We ran r2SCAN+rVV10 on CoTe3 (P2/m, no. 10) and found that its heat of formation is -0.09 eV/atom.

When RbRa27In24OSe19 (Cm) is calculated with r2SCAN+rVV10, the average volume per atom is 36.2 Å^3/atom.

When Hf2CuBeAl2 (C2/m) is calculated with r2SCAN, from the Fermi surface, the average unscreened plasma frequency is 4.21 eV.

When the Sc15VRu8OsPt7(11-20) surface (R3m, no. 160) is calculated with r2SCAN meta-GGA, the γ_surf is 1.96 J/m².

We ran r2SCAN+U+rVV10 on CuSi2O5 (Pbam, no. 55) and found that its heat of formation is -2.46 eV/atom.

We ran HSE06 with spin-orbit coupling where it matters, over all directions on Ba2As2O7 (C2/c) (carriers: electrons) and found that its average electron effective mass is 0.46 m₀.

When NbIr4Zn3 (C2/m, no. 12) is calculated with GGA-PBEsol, the heat of formation is -0.34 eV/atom.

When Sr4Te3 (R-3m, no. 166) is calculated with r2SCAN meta-GGA, the average volume per atom is 41.8 Å^3/atom.

We ran r2SCAN+U on Cu6PtO8 (Immm, no. 71) and found that its bulk modulus K is 128 GPa.

We ran r2SCAN meta-GGA on MgGa2GeN4 (I-42m, no. 121) and found that its volumetric mass density is 5.25 g/cm³, its energy relative to the most stable decomposition products is 23 meV/atom and its cohesive energy is 4.45 eV/atom.

We ran r2SCAN+U+rVV10 on La2CuO4 (Cmce, no. 64) and found that its modulus of rigidity is 69 GPa and its Young modulus is 177 GPa. As measured, it has a shear modulus of 62.92 GPa (ceramic, corrected to zero porosity) and a Young's modulus of 152 GPa (ceramic, corrected to zero porosity).

We ran r2SCAN+rVV10 on the PdVTe2(010) surface (Pmna, no. 53) and found that its work function φ is 4.88 eV.

We ran r2SCAN+rVV10 on Mg3ZnN (Pm-3m, no. 221) and found that its heat of formation is -0.39 eV/atom.

When the Sc3IrO(110) surface (Cmcm, no. 63) is calculated with r2SCAN meta-GGA, the γ_surf is 1.40 J/m².

When RbBa3NbO6 (R-3c, no. 167) is calculated with HSE06 hybrid DFT, the theoretical bandgap energy is 4.81 eV.

We ran HSE06 hybrid DFT on Mg2Al2Se5 (P-3m1) and found that its theoretical smallest direct gap is 2.14 eV and its theoretical Eg (with SOC) is 2.00 eV.

When Y3Ir3Al (Cmcm) is calculated with r2SCAN meta-GGA, the net spin moment is 0.00 μB/atom.

When Rh2ZnTe (I4/mmm, no. 139) is calculated with r2SCAN meta-GGA, the volumetric mass density is 10.60 g/cm³, the energy relative to the most stable decomposition products is 277 meV/atom, the cohesive energy is 3.80 eV/atom and the electronic density of states at the Fermi level N(EF) is 0.55 per eV per atom.

We ran HSE06 hybrid DFT on AlGeTe (P3m1, no. 156) and found that its theoretical bandgap energy is 0.54 eV.

We ran r2SCAN+rVV10 on the Rb2CdO2(010) surface (Pbcn, no. 60) and found that its γ_surf is 0.57 J/m².

We ran r2SCAN+rVV10 on NaSn2Sb2 (R-3m) and found that its heat of formation is -0.19 eV/atom.

We ran r2SCAN meta-GGA on Rb3BO3 (P21/c) and found that its heat of formation is -2.04 eV/atom.

When the TcBTeO8(010) surface (C2221, no. 20) is calculated with r2SCAN+rVV10, the semilocal IP is 6.34 eV and the semilocal electron affinity χ = E_vac − EC is 6.06 eV.

We ran r2SCAN meta-GGA on Rb2HfO2(O2) (Cmcm, no. 63) and found that its net spin moment is 0.00 μB/atom.

We ran r2SCAN meta-GGA on Y2Ir3Al9 (Cmcm) and found that its net spin moment is 0.00 μB/atom.

When CaLa2Cu2Be4 (Cmmm, no. 65) is calculated with r2SCAN meta-GGA, the average volume per atom is 19.4 Å^3/atom.

We ran r2SCAN meta-GGA on BaAg7FeV7F48 (Cm) and found that its average volume per atom is 14.2 Å^3/atom.

When RaCN2 (I4/mcm, no. 140) is calculated with r2SCAN+rVV10, the net spin moment is 0.00 μB/atom.

We ran r2SCAN+rVV10 on SrNiBN (P4/nmm) and found that its heat of formation is -0.87 eV/atom.

We ran HSE06 hybrid DFT on SrMgBiI (P-3m1) and found that its theoretical bandgap energy is 1.87 eV.

When K8PdI6 (Fm-3m, no. 225) is calculated with r2SCAN+rVV10, the net spin moment is 0.00 μB/atom.

We ran r2SCAN+rVV10 on LaBO3 (R-3c, no. 167) and found that its heat of formation is -3.31 eV/atom.